Al3AuTi4 in P4/mmm was studied in r²SCAN+SOC, where its density of states within about 0.2 eV of the Fermi level equals 0.845 states/eV per atom.

zinc germanium arsenide (ZnGeAs2) in R3m was studied in HSE06 hybrid DFT, where its density of states within about 0.2 eV of the Fermi level equals 0.066 states/eV per atom.